{"compound": "luzonite-type InGa3As4", "method": "r²SCAN", "remark": "without LO-TO splitting", "highest zone-center phonon frequency [cm-1]": 250}
{"compound": "Cs2CaCd2Se4", "space_group": "C2/m, monoclinic", "system": "(010) plane strained biaxially by -3%", "method": "r²SCAN", "remark": "without LO-TO splitting", "highest zone-center phonon frequency [cm-1]": 215}
{"compound": "CsIF6", "space_group": "R-3m", "method": "PBEsol", "remark": "without LO-TO splitting", "highest zone-center phonon frequency [cm-1]": 559}
{"compound": "In3Ga2B2As7", "space_group": "R3m, rhombohedral", "system": "same cell size and shape as In3Ga2B2P7", "method": "r²SCAN", "remark": "without LO-TO splitting", "highest zone-center phonon frequency [cm-1]": 695}
{"compound": "TiRh2Ge2", "space_group": "I4/mmm, tetragonal", "system": "(001) plane strained biaxially by +2%", "method": "PET-OMat-S (machine-learned potential)", "remark": "without LO-TO splitting", "highest zone-center phonon frequency [cm-1]": 323}
{"compound": "Mg2Pd2Sn", "space_group": "Immm, orthorhombic", "method": "HISS", "remark": "without LO-TO splitting", "highest zone-center phonon frequency [cm-1]": 294}
{"compound": "tetragonal WO3", "space_group": "P4/ncc", "system": "-1.5% uniaxial strain along [110]", "method": "r²SCAN", "remark": "without LO-TO splitting", "highest zone-center phonon frequency [cm-1]": 1081}
{"compound": "HfSnGe2O8", "space_group": "C2/m, monoclinic", "method": "PBEsol", "remark": "without LO-TO splitting", "highest zone-center phonon frequency [cm-1]": 788}